DFT results

[Mg(C<sub>2</sub>H<sub>4</sub>O<sub>7</sub>P<sub>2</sub>)(H<sub>2</sub>O)<sub>4</sub>]²⁻(aq) (octahedral, singlet, ligand bound by 2 phosphoryl O, protonated at alcohol O; ligand, in any protonation state: 1-hydroxyethane-1,1-diphosphonate) was studied in ωB97M-V/SMD//B3LYP-D4 with no outer waters, where its Wiberg bond order from Mg to the ligand's phosphoryl O equals 0.11, its lowest Wiberg bond order from Mg to water equals 0.08 and its highest Wiberg bond order from Mg to water equals 0.09.